Computed values

compound; space group; system; functional; remark; result
bare GaAs(110); -; "band of the rock of CH3 bonded to Si (mixed with the antisymmetric Si-C stretch of CH3 bonded to Si; the 3rd highest in wavenumber of 3 such; 3 modes per cell) at the reacting site after the step SiMe3(NMe2) → SiMe3* + NMe2*, 1.4 nm² cell"; r2SCAN+rVV10; "not checked against measurements; the product may have lower forms"; infrared intensity (per cell, field normal to the surface) 0.4 km/mol
a-InGaO (In:Ga = 1:2); -; O atom (bonded to 1 In and 2 Ga at 1.85 to 2.45 Å), defect-free, quenched sample 8; HSE06 on r2SCAN geometries; "such values missed their lab check; a learned potential made the glass"; quadrupole coupling C_Q of ¹⁷O 4.63 MHz
Mo(110) (clean surface); -; F atom (bonded to Si, and to Mo of the surface) of intact adsorbed SiF2, coverage 0.89 per nm²; PBEsol ΔSCF on r2SCAN+rVV10 geometries; not checked against measurements; core-level F 1s binding-energy shift (relative to F bonded to Si in gaseous SiF2, after adding the adsorbate-free surface's work function) -3.19 eV
one Cl atom replacing one O atom in amorphous In-Ga-Zn oxide (In:Ga:Zn atomic ratio 2:3:1); -; at an O site originally bonded to Ga at 1.88 Å, Ga at 2.02 Å, Zn at 2.12 Å, In at 2.22 Å; DD-PBE0; "a learned potential made the glass; not checked against measurements; one site in one model; one of its charges may have a lower form; includes a lasting rearrangement of the glass"; transition level below conduction band (+1/-1) -0.41 eV
polar orthorhombic (Pca21) HfO2 with Ti on 12.5% of the cation sites; -; (001) film at +2% biaxial strain, one quasi-random Hf28Ti4O64 cell, lowest unconstrained path found for polarization reversal in 32 formula units; r2SCAN+rVV10; "not checked against measurements; the path passes a structure below both polar states; its saddle is one of uniform reversal"; switching barrier 0.6 meV per formula unit
A-lanthanum oxide; -; C_{La}, net spin 2 μB at charge +3 and 1 μB at charge +2; DD-r2SCAN; "the same atoms are lower as another defect; such values missed their lab check"; "relaxation energy (charge +3, from the geometry of charge +2) 1.10 eV; Huang Rhys factor (charge +3, from the geometry of charge +2) 40; effective phonon energy (charge +3, along the +3/+2 configuration coordinate) 23 meV; relaxation energy (charge +2, from the geometry of charge +3) 1.25 eV; Huang Rhys factor (charge +2, from the geometry of charge +3) 42; effective phonon energy (charge +2, along the +3/+2 configuration coordinate) 26 meV"
a-InZnO (In:Zn = 1:1); -; "O atom (bonded to 2 In and 2 Zn; 2.88 Å from the defect) at an O vacancy (charge +2; the missing O was bonded to 2 In and 2 Zn; nearest metals In at 2.2 Å, Zn at 2.3 Å, Zn at 2.5 Å, In at 2.7 Å and Zn at 2.9 Å)"; r²SCAN; "such values missed their lab check; a learned potential made the glass; includes a lasting rearrangement of the glass"; "quadrupole coupling C_Q of ¹⁷O -1.82 MHz; field-gradient asymmetry η 0.18"
rutile GeO2 (P42/mnm) with F on 1.04% of the O sites (7.5×10²⁰ cm⁻³); -; periodic array of neutral dopants, at the undoped r2SCAN lattice, no spin-orbit coupling; r²SCAN; not checked against measurements; Fermi level above the conduction band edge 0.888 eV
Al3O3N with an amorphous structure; -; reaction Al-N + HCl → Al-Cl + H-N of one molecule with one Al-N bond, at one 1.97 Å bond picked for a low transition state and for a low product, with the attacked Al bonded to 2 O and 2 N, and the leaving N to 4 Al at angles of 106°, 113° and 117° to the bond; PBE0-D3(BJ) on r2SCAN+rVV10 geometries; a learned potential made the glass; calculated gap of the cell at Γ (before the molecule comes) 5.47 eV
InAl3P4; P-43m; Mn on In's site, an ordered alloy; DD-RSH-CAM; "a charge may not be stable; this method missed its lab check on levels"; emission width at 300 K (electron capture at charge 0) 0.24 eV
N vacancy with added H and F near the interface of Si3N4 on the polar faces of GaN; -; 1.4 Å into the GaN from interface 1, the Ga face, (0001), of GaN against Si3N4; HSE06; one site in one model; "net spin moment (charge state +2) 1 μB; largest Hirshfeld spin of one atom, on Ga (charge state +2) 0.39 μB"
Si3Ge (P-4m2) with Te on 1.04% of the Si sites (3.8×10²⁰ cm⁻³); -; ordered alloy, periodic array of neutral dopants, site beside 2 Si and 2 Ge, at the undoped r2SCAN lattice, site symmetry mm2, no spin-orbit coupling; r²SCAN; "the same calculation in HSE06 missed its lab check; another form is close in energy, and other methods may prefer it; the sampled k-points may miss some valleys"; "optical effective mass (undoped host with as many electrons in jellium) 0.443 m_e; unscreened plasma energy (undoped host with as many electrons in jellium) 1.53 eV"